## monoclinic P5Sb in Cm, monoclinic
r2SCAN results
refractive index for light polarized at θ = 21° from z and φ = 0° from x: 3.186
refractive index for polarisation parallel to the b-axis: 3.529
refractive index for light polarized at θ = 69° from z and φ = 180° from x: 3.687

## monoclinic In2MnS2Se2 in C2, monoclinic, at T = 600 K
r2SCAN+rVV10 results
median phonon MFP for thermal transport: 36 nm
v_median of heat-carrying phonons: 1.9 km s⁻¹
median lifetime of heat-carrying phonons: 16 ps